r2SCAN on HSE06 geometries run on 2H-aluminum nitride, oxygen–lithium complex (O_N–Li_Al), charge 0, spin 1/2, about Cs symmetry, nucleus: N with 4 Al at 1.89 to 1.91 Å, 2.89 Å from the atom with the most spin, mean of 2 alike (remark: in a test radical the isotropic part was over 25% off the all-electron value) finished: isotropic part of the nitrogen-14 hyperfine tensor = 4.21 MHz, axial part b of the ¹⁴N hyperfine interaction (A∥ = a_iso + 2b) = 2.69 MHz